crystal & symmetry & system & functional & remark & result \\
\hline
C & Fd-3m & Al on C's site next to Sn on C's site, charge 0, spin 1/2, about Cs symmetry, nucleus: C with 3 C at 1.47 to 1.53 Å and 1 Al at 1.81 Å, 2.21 Å from the atom with the most spin & DD-PBE0 on HSE06 geometries & - & isotropic ¹³C hyperfine coupling constant 113 MHz; anisotropic ¹³C HFC A_aniso (A∥ = A_iso + 2A_aniso) 41.9 MHz; atomic spin population (Voronoi partitioning) 0.328 electrons \\
Pd lattice diffusion in face-centred cubic Rh & - & - & r²SCAN & this method missed its lab check & migration energy of the Pd–vacancy pair on Rh sites 1.86 eV \\
reaction iPr-dad* → CH3CH(CH3)NCHCHNC(CH3)CH3* + H* on Ni(111) & - & iPr-dad: 1,4-diisopropyl-1,4-diazabutadiene & RPBE//rev-vdW-DF2 & not checked against measurements & reaction energy E_rxn, non-interacting separate adsorbates -0.19 eV \\
single-layer MoS2 & - & one impact of a neutral 25 eV Kr atom, incident along the normal, on a line that passes 1.44 Å from S at the top and 1.89 Å from S at the top, slab at 0 K, depths below the host's highest atom, negative above it & r²SCAN molecular dynamics & one trajectory, not a mean & slab kinetic energy at 395.8 fs 5.62 eV \\
the aqueous cleavage of the Si-Si bond of SiH2(SiH3)-SiH3 (a cluster model of silicon) by F⁻ & - & 2 further explicit waters, etchant at 1 mol/L, associative path & ωB97M-V/SMD//B3LYP-D4 & this method missed its lab check; no saddle was found, so a constrained structure stands in for it & free energy of the second transition state (Si–Si bond breaking) with respect to the isolated reactants at 25 °C 80.7 kJ mol⁻¹ \\
bare WC(0001), ending in W & - & ordered monolayer of the amine C10H6F17N (R-NH2 → RNH2*, R = 1H,1H,2H,2H-perfluorodecyl), 2.28 molecules per nm², 1 per cell & rev-vdW-DF2 & this kind of calculation missed its lab check; such tilts were far too large & θ_tilt of the chains (vs surface normal) 55 deg \\
atomic Ru adsorbed on Ru/Si-terminated CsCl-type RuSi(110) precovered with 14.4 Si per nm² & - & 0.97 nm² cell & rev-vdW-DF2 & this method missed its lab check on clean surfaces & E_f vs. bulk Ru -0.45 eV; change in adsorbate binding energy from the clean surface (positive = weakened, negative = strengthened) -2.30 eV \\
second transition state in the aqueous cleavage of the Si-O bond of Si(OSiH3)2(O⁻)-OSiH3 (a cluster model of SiO2 in an alkali) by HF with H3O⁺ & - & 3 further explicit waters, etchant at 1 mol/L, its parts already together, associative path; at this point: H transfer & ωB97M-V/SMD//B3LYP-D4 & - & Wiberg index of the scissile Si–O bond to the leaving group 0.43; IAO net charge q(Si) of the central atom 1.90 e; IAO partial charge of the leaving oxygen atom -0.90 e \\
solid Ba(diglyme)2(C2H12B2N)2 (C2H12B2N has SMILES [BH3-][N+]([BH3-])(C)C) & - & molecular crystal, space group P21/c, 4 formula units per primitive cell & r²SCAN+rVV10//rev-vdW-DF2 & the same calculation in rev-vdW-DF2 missed its lab check on differences between like compounds & ΔE_sub (static, no vibrations) 187.6 kJ mol⁻¹; sublimation enthalpy at 298 K, estimated as the static lattice energy magnitude minus 2RT 182.6 kJ mol⁻¹ \\
bare Al(111) & - & ordered monolayer of the carboxylic acid C19H38O2 (R-COOH → RCOO* + ½ H2, R = octadecyl), 3.63 molecules per nm², 1 per cell & r²SCAN+rVV10 on rev-vdW-DF2 geometries & this kind of calculation missed its lab check; such changes were mostly too negative; a thicker slab binds a little more weakly & WF shift vs. uncoated substrate -1.79 eV \\
gaseous Ga(CH2SiMe3)Cl2 & - & name: dichloro(trimethylsilylmethyl)gallium & binary-encounter-Bethe (BEB) theory on G0W0 levels//ωB97X-D3(BJ) & not checked against measurements & total electron-impact ionization cross section at 12 eV 0.467 Å²; total electron-impact ionization cross section at 15 eV 3.29 Å²; total electron-impact ionization cross section at 20 eV 9.50 Å²; total electron-impact ionization cross section at 30 eV 17.7 Å²; total electron-impact ionization cross section at 50 eV 24.0 Å²; total electron-impact ionization cross section at 70 eV 25.1 Å² \\
zinc-blende-type GaN alloyed with Ca and Ge at cation fractions of 12.5% and 12.5%, respectively & - & stress-free, one quasi-random Ga36Ca6Ge6N48 cell & r²SCAN+rVV10 & - & cell volume normalized per cation site 23.87 Å³ \\
Ta4N5 & I4/m & dissolved Zn, rich limits set by the pure elements or spontaneous vacancies, ignoring other compounds & optB86b-vdW on r²SCAN geometries & not checked against measurements & activation energy for interstitial diffusion at equilibrium under Ta-rich conditions, referenced to the most stable site 5.55 eV; activation energy for interstitial diffusion at equilibrium under N-rich conditions, referenced to the most stable site 6.83 eV \\
single zirconium adatom at an A-type step, with its square microfacet, on Ag(111) & - & - & transition-state theory on r²SCAN+rVV10 & this method missed its lab check on barriers; the adatom is metastable, as it's lower once it enters or rearranges the surface; functionals disagree on its spin; the prefactor is assumed, and may be tenfold off; only a scale, as the barrier is under 3 kT & rate constant k(25 °C) per path for descent of the step by the exchange mechanism 9.2e+10 s⁻¹; rate constant k(100 °C) per path for descent of the step by the exchange mechanism 1.6e+11 s⁻¹; rate constant k(250 °C) per path for descent of the step by the exchange mechanism 3.1e+11 s⁻¹; rate constant k(400 °C) per path for descent of the step by the exchange mechanism 4.4e+11 s⁻¹ \\
single Sn adatom on the Hf(0001) surface & - & - & r²SCAN+rVV10 & this method missed its lab check on metal adatoms; the slab's magnetism may be an artefact & ΔE_ads from the free atom (negative = exothermic) -4.436 eV \\
non-crystalline In-Zn oxide of metal composition In:Zn = 2:1 & - & In atom (bonded to 5 O at 2.05 to 2.23 Å), defect-free, quenched sample 7 & r²SCAN with semicore states & such values missed their lab check, which had only other elements; a learned potential made the glass & quadrupole coupling constant C_Q of ¹¹⁵In -170 MHz \\
amorphous In-Ga oxide (In:Ga = 1:2) & - & O atom (bonded to 1 In and 2 Ga; 1.56 Å from the defect) at interstitial H (charge -1; as a hydroxyl; nearest metals Ga at 2.4 Å, Ga at 2.5 Å, Ga at 2.6 Å, Ga at 2.6 Å and In at 2.8 Å) & r²SCAN & such values missed their lab check; a learned potential made the glass; metals trap two of the electrons, and in HSE06 such forms are almost never as stable as charge +1; includes a lasting rearrangement of the glass & ¹⁷O quadrupole coupling constant (C_Q) 4.35 MHz; quadrupole asymmetry parameter η 0.47 \\
IrAl (CsCl prototype), Σ5 (310)[001] symmetric tilt GB, Mg on Al site & - & substituting on the most compressed Al site, one solute atom per 0.85 nm² & r²SCAN & not checked against measurements & bulk-to-segregation-site energy difference for the solute, substitutional in bulk IrAl as reference (negative = exothermic segregation) 0.71 eV \\
wurtzite GaN & P63mc & interstitial Mo, charge +1, spin 1/2, about C3v symmetry, nucleus: Mo with 6 N at 2.25 to 2.36 Å and 6 Ga at 2.30 to 2.69 Å, part of the defect and with the most spin & HSE & - & atomic spin population (Voronoi partitioning) 0.775 electrons; s contribution to the site's PAW-sphere spin magnetisation 0.003 electrons; p-orbital spin population in the atom's PAW sphere -0.001 electrons; d-projected spin magnetization within the atom's PAW sphere 0.651 electrons \\
vacant O site with 2 N occupying 2 adjacent O sites, near the amorphous SiO2/amorphous InGaZnO4 interface & - & 6.4 Å into the amorphous InGaZnO4 from interface 1 & HISS & one site in one model; the defect moves or rebonds away from this site; an unsure charge correction; the same calculation in HSE06 missed its lab check & ε(+6/+5) − E_VBM, a-InGaZnO4 2.24 eV \\
(111)-oriented germanium in which every top surface atom carries one Br atom & - & etch step (*Ge)2GeBr2 → the surface without it + GeBr2(g) (GeBr2 leaving; once the site has reacted with 1 HBr), 1.25 nm² cell & r²SCAN+rVV10 & includes the relief of any strain from the step before; includes the strain of a crowded layer; its k-points omit Γ, so the gap may be too wide & highest occupied energy level of the slab relative to vacuum after the reaction step and removal of any gaseous product -5.93 eV; vacuum-referenced energy of the slab's lowest unoccupied state after reaction and desorption of any volatile product -5.59 eV \\
HfSiO4 & I41/amd & Al on Si's site next to Si on Hf's site, charge 0, spin 1/2, about C1 symmetry, nucleus: O with 2 Si at 1.64 to 1.93 Å and 1 Hf at 2.19 Å, 2.48 Å from the atom with the most spin & HSE & a lower, rearranged state exists & isotropic hyperfine parameter a for ¹⁷O -9.97 MHz; axial component of the ¹⁷O hyperfine tensor, (A∥ − A_iso)/2 -2.62 MHz; ¹⁷O quadrupole coupling constant 4.41 MHz; η 0.43; atomic spin population (Voronoi partitioning) 0.014 electrons; s contribution to the site's PAW-sphere spin magnetisation 0.001 electrons \\
zinc-blende gallium(III) arsenide & F-43m, cubic & H interstitial defect complexed with a Ga vacancy defect, in its lowest form at each charge & r²SCAN & the spin is unsure & lowest principal elastic dipole moment at charge 0 (positive sign: defect expands the lattice) -4.4 eV; middle principal value of the elastic dipole tensor P_ij at q = 0 (positive = expands the crystal) -4.4 eV; highest principal component of the elastic dipole tensor, P_max (charge state 0, positive for expansion of the host) 0.4 eV \\
aqueous conversion of [As(C4H3O6)(OH)]⁻ (trigonal pyramidal, singlet, ligand bound by 1 alcohol O and 1 carboxyl O, protonated at alcohol O) to [As(C4H3O6)(OH)(H2O)]⁻ (seesaw, singlet, ligand bound by 1 alcohol O and 1 carboxyl O, protonated at alcohol O) & - & balanced by liquid water; ligand, in any protonation state: L-tartrate & ωB97M-V/SMD//B3LYP-D4 with no outer waters & not checked against measurements & change in standard Gibbs free energy at 25 °C 14.9 kJ mol⁻¹ \\
the reaction CH3CH2I* → C2H5* + I* on Mo(110) precovered with 1.8 CH2CHCHCH2 per nm² & - & 1.12 nm² cell & harmonic transition-state theory on r²SCAN+rVV10//rev-vdW-DF2 & the same calculation in rev-vdW-DF2 missed its lab check on clean surfaces' barriers; the layer has a lower arrangement that the search missed; any barrier to entering the layer is left out; the saddle is mainly another motion than the bond's breaking; further bonds break past the saddle & log₁₀ of the reaction probability per gas-surface collision at 300 °C, without blocking by the layer 0.0 \\
non-crystalline Ga-Zn oxide of metal composition Ga:Zn = 1:1 & - & O atom (of a hydroxyl; neighbours Ga at 1.86 Å (which has 4 O), Zn at 1.97 Å (4 O); H at 0.986 Å; 0.99 Å from the defect) at interstitial H (charge +1; as a hydroxyl; nearest metals Ga at 2.4 Å, Zn at 2.4 Å, Ga at 2.7 Å, Ga at 2.7 Å and Zn at 2.9 Å) & LAK ΔSCF on r²SCAN geometries & a learned potential made the glass; includes a lasting rearrangement of the glass; without the cell's charged background, about 0.2 eV higher per unit of positive charge & O 1s binding energy relative to the average for oxygen in the defect-free film 1.48 eV \\
ZnSnO3 (amorphous) & - & reaction Zn-O + H2O → Zn-OH + H-O of one molecule with one Zn-O bond, at the bond with the lowest transition state found & PBE0-D3(BJ) on r²SCAN+rVV10 geometries & barely checked against measurements; a learned potential made the glass; probably about 0.2 eV too low, to judge by coupled cluster on molecules; the search is unsure in glasses with a metal & barrier to reaction from the molecule's energetically most favourable state beside the bond 0.48 eV \\
CH3CHO* → CH3CO* + H* on Al/Ru-terminated RuAl(110) & - & - & RPBE//rev-vdW-DF2 & not checked against measurements & reaction energy E_rxn, non-interacting separate adsorbates -0.59 eV \\
beta-gallia & C2/m, monoclinic & Ni atom occupying a Ga lattice site, octahedral Ga site, charge +1, no free-carrier scattering, averaged over directions & HSE06 (partly with r²SCAN force constants) + T-matrix and Boltzmann transport & the same calculation in r2SCAN missed its lab check on dopants that give free carriers; the defect's scattering is probably a little low; the change in the bonds probably reaches beyond the atoms calculated & phonon thermal conductivity at room temperature and a defect density of 1 × 10¹⁷ cm⁻³ 16.2 W/m-K; lattice thermal conductivity at room temperature for a defect concentration of 1 × 10¹⁸ cm⁻³ 16.2 W/m-K; k_L (300 K, defect conc. 1e19 cm⁻³) 16.1 W/m-K; phononic thermal conductivity at room temperature with 1 × 10²⁰ defects per cubic centimeter 15.3 W/m-K; k_L (300 K, defect conc. 1e21 cm⁻³) 11.4 W/m-K \\
one Sc atom on free-standing pristine monolayer GaSe & - & at the transition state for passing through & r²SCAN+rVV10 & - & d_⊥ from the sheet mid-plane 0.11 Å; Bader charge on the Sc atom 1.33 e; site-projected moment of Sc (Hirshfeld scheme) 0.51 Bohr magnetons; net spin magnetization 1 Bohr magnetons; nearest-neighbour Sc–Se distance 2.51 Å; nearest-neighbour Sc–Ga distance 2.75 Å \\
non-crystalline Ga-Zn oxide of metal composition Ga:Zn = 2:1 & - & O atom (bonded to 3 Ga; 3.29 Å from the defect) at an O vacancy holding two H (charge +2; as one H on metal and a hydroxyl; the missing O was bonded to 2 Ga and 2 Zn; nearest metals Ga at 1.9 Å, Zn at 1.9 Å, Ga at 2.4 Å, Zn at 2.5 Å and Zn at 3.3 Å) & r²SCAN & not checked against measurements; a learned potential made the glass; without the cell's charged background, about 0.2 eV higher per unit of positive charge; with the core hole its sign may differ & O 1s BE shift (initial state only) vs. mean O BE of the defect-free film 0.80 eV; initial-state O 1s core-level binding energy shift relative to the same atom in the defect-free structure -0.05 eV \\
elementary step Cu(dmap)2* → Cu(CH3N(CH3)CH2C(CH3)O)(dmap)* + H* over Al-terminated θ-phase CuAl2(001) carrying 5.5 C2H5 nm⁻² & - & 1.83 nm² cell, dmap: 1-dimethylamino-2-propoxide & optB88-vdW//rev-vdW-DF2 & the same calculation in rev-vdW-DF2 missed its lab check on clean surfaces' barriers; the surface itself rearranges; the layer rearranges into a higher form than its reference, and a lower one may exist; an adsorbed state may be short-lived; it may split as it lands & barrier height from the adsorbed reactant to the transition state 2.17 eV \\